Calculated properties

Calculations on BrLuS (space group R-3m) with r²SCANh yield a computed E_gap of 3.9 eV.
Calculations on FeGeO3Br (space group R-3) with r²SCAN+rVV10 yield an enthalpy of formation of -1.5 eV/atom.
With DFT-r2SCAN, we obtain for As3Mn (space group Im-3) a maximum local magnetic moment of 3.56 μ_B, a μ0M of 0.00 T, an abs(P(EF)) of 0.0 % and an E(lowest non-FM order) − E(FM) of -20 meV per magnetic atom.
Calculations on Cu2SnTe3 (space group Imm2) with r²SCAN+rVV10 yield a G-modulus of 23 GPa and a modulus of elasticity in tension of 61 GPa.